Simulation summary

GGA-PBE predicts that hexagonal Hg$_3$AsSe$_3$SI (space group #186) has a length of lattice vector a of 7.809 angstrom and a unit cell dimension c of 10.96 angstrom.

HSE06@PBE predicts that orthorhombic Li$_3$PS$_2$Se$_2$(110) surface (space group #42) (11.6 Å thick) (remark: doubtful: the step to a band edge, which was taken from another method's bands, may not hold here) has a VBM depth below vacuum of 6.59 eV.

PBE+D3(BJ) gives tetragonal PbMg$_3$O$_4$ (space group #107) a crystallographic density D$_x$ of 4.354 g/cm³, a mean nearest-neighbour distance of 2.035 angstrom, a length of lattice vector a of 5.634 angstrom, a unit cell dimension c of 8.267 angstrom and a mean Mg–neighbor distance (4 nearest neighbors) of 2.003 angstrom.

GGA-PBEsol gives a titanium-for-gallium substitution (TiGa) (site 3 of 3) in trigonal Al$_3$Ga$_3$P$_2$As$_4$ (space group #156) (site fraction 1/9) a maximum spin magnetic moment on a single atom of 0.691 μB.

DFT-LDA gives cubic Sn$_3$Na (space group #221) a calculated E$_{gap}$ of 0.00 eV.

HSE gives the (001) surface of TiO2(B) (space group C2/m) (19.0 Å film) a calculated E$_{gap}$ of 3.96 eV. When TiO2 (TiO2 (B), C2/m) is measured, the band gap is 3.0 eV (n-type).

GGA-PBE gives defect chalcopyrite cadmium indium telluride (space group #82) a calculated largest eigenvalue gap in the neighborhood of the Fermi level of 0.931 eV and a calculated energy of the lowest unoccupied state relative to the highest occupied state of 0.931 eV. Experimentally, it has a band gap of 1.15 eV (indirect).

PET-MAD-S 1.6 (machine-learned potential) gives tetragonal SnGaTe$_2$ (space group #123) an average volume per atom of 29.3 Å³/atom.

DFT-LDA gives orthorhombic NiZrSi$_2$(100) surface (space group #31) (3.8 Å thick) (remark: doubtful) a DOS near E$_F$ (about ±0.2 eV) of 0.425 states/eV per atom.

GGA-PBE gives trigonal SiAl$_2$ (space group #164) a length of lattice vector a of 2.842 angstrom and a unit cell dimension c of 6.731 angstrom.

GGA-PBE gives trigonal Ga$_2$NP(11$\bar{2}$0) surface (space group #156) (3.5 Å thick) a calculated E$_g$ (direct) of 2.326 eV.

GGA-PBE predicts that Al4AsP2Sb (space group Cm) has a compression modulus of 68 GPa.